Task: estimate the HSE06 result for a Co substitutional on Sc (Co(Sc)) in Al7ScN8 (Cm, no. 8) (an ordered alloy).
Answer: r_min(Co–N), charge state q = +2 1.78 Å, off-center distance of the Co dopant, charge state +2 0.04 Å, r_min(Co–N), charge state q = +1 1.88 Å, off-center distance of the Co dopant, charge state +1 0.05 Å, r_min(Co–N), charge state q = 0 1.92 Å and off-center distance of the Co dopant, charge state 0 0.04 Å

Task: estimate the HSE06 result for Co on In's site in wurtzite InN (P63mc).
Answer: r_min(Co–N), charge state q = +1 1.92 Å, off-center distance of the Co dopant, charge state +1 0.01 Å, r_min(Co–N), charge state q = 0 1.98 Å and off-center distance of the Co dopant, charge state 0 0.01 Å

Q: What does DD-RSH-CAM give for a Co substitutional on Y (Co(Y)) in Al3YN4 (Cm, no. 8) (an ordered alloy)?
A: The r_min(Co–N), charge state q = +3 is 1.82 Å, the off-center distance of the Co dopant, charge state +3 is 0.46 Å, the r_min(Co–N), charge state q = +1 is 1.89 Å, the off-center distance of the Co dopant, charge state +1 is 0.10 Å, the r_min(Co–N), charge state q = 0 is 1.90 Å and the off-center distance of the Co dopant, charge state 0 is 0.03 Å.